Simulation summary

| Formula | Space group | Case | Theory | Calculated minimum direct band gap [eV] |
|---|---|---|---|---|
| HgMg₂S₃ | P3m1 | - | GLLB-SC | 2.377 |
| GaBAs2 | P-4m2 | +2.4% biaxial strain in the (001) plane | GW (G₀W₀@PBE) | 1.161 |